Cl at the (10-13)[1-210] symmetric tilt grain boundary in hcp Ru, substituting for Ru, 2.25 solute atoms per nm² | r2SCAN | minimum Cl-Ru distance 2.34 Å | net atomic charge of the Cl solute from Bader analysis -0.52 e | solute-induced expansion normal to the boundary (relative to the clean boundary) 0.01 Å